Rh2CuAl4 (R-3m, no. 166) was studied in MACE-MPA-0 (machine-learned potential) (remark: without LO-TO splitting), where its top optical phonon equals 331 cm-1. ordered PbI1.5Br0.5 (P-3m1, no. 164) was studied in PET-MAD-S 1.6 (machine-learned potential) (remark: without LO-TO splitting), where its top optical phonon equals 123 cm-1. Within MACE-MPA-0 (machine-learned potential), Cs4Ge2Cl4IBr3 (Amm2) (remark: without LO-TO splitting) is found to have a top optical phonon of 263 cm-1. Within EAM (force field), FePd (Pmma, no. 51) (remark: without LO-TO splitting) is found to have a top optical phonon of 231 cm-1. ordered ScP0.5Sb0.5 (P63/mmc, no. 194) was studied in DFT-PBEsol (remark: without LO-TO splitting), where its top optical phonon equals 316 cm-1. FePdP (P4/nmm, no. 129) was studied in rVV10 (remark: without LO-TO splitting), where its top optical phonon equals 407 cm-1. Within MEAM (force field), Mn3CoNi12 (P4/mmm, no. 123) (remark: without LO-TO splitting) is found to have a top optical phonon of 318 cm-1. LuIrFeB2 (I-4m2) was studied in DFT-HSE06 (remark: without LO-TO splitting), where its top optical phonon equals 713 cm-1. Within MEAM (force field), Fe3Al2 (Fdd2, no. 43) (remark: without LO-TO splitting) is found to have a top optical phonon of 332 cm-1. Pb5Sn3 (P4/mmm) was studied in rev-vdW-DF2 (remark: without LO-TO splitting), where its top optical phonon equals 84 cm-1. Within DFT-PBEsol, Cs2CaCd2S4 (C2/m, no. 12) (remark: without LO-TO splitting) is found to have a top optical phonon of 293 cm-1. La2NdAg (I4/mmm, no. 139) was studied in PET-OMat-S (machine-learned potential) (remark: without LO-TO splitting), where its top optical phonon equals 101 cm-1.